Computed values

r2SCAN on HSE06 geometries gives Mg on Ga's site next to interstitial Ga in beta-Ga2O3 (space group C2/m) (charge +1, spin 1/2, on the Ga site with 6 O at a mean 2.00 Å, about C1 symmetry, nucleus: O with 3 Ga at 1.85 to 1.97 Å, 2.94 Å from the atom with the most spin) (remark: this charge is never the stable one) an eQV_zz/h at the ¹⁷O nucleus of 5.66 MHz and an integrated spin magnetization in the atom's Voronoi volume of 0.082 electrons.